DFT results

NaZrVO$_{5}$ in C2/c by r2SCAN meta-GGA -> quadrupole coupling size (Zr) 83.7 MHz, highest NQR line (Zr) 25.0 MHz, field gradient Vzz (V) -1.43 ×10²¹ V/m², field gradient's asymmetry (V) 0.97, quadrupole coupling size (V) 1.80 MHz, highest NQR line (V) 0.346 MHz
PbHg$_{2}$TeO$_{6}$ in R$\bar{3}$ by r2SCAN with spin–orbit coupling -> r2SCAN gap with the coupling 1.48 eV
TlLaCl$_{4}$ in Pnma by r2SCAN+rVV10 -> mean Bader basin volume (Tl) 29.9 Å³, mean Bader basin volume (La) 19.7 Å³, mean Bader basin volume (Cl) 27.7 Å³
RbTlSe$_{2}$ in I4/mcm by r2SCAN+rVV10 -> distance to the next valence band 0.00 eV